Crystal  Functional  Interband ε2 (3 eV)  Interband ε2 (5 eV)
double hexagonal close-packed Y  r2SCAN  11  3.4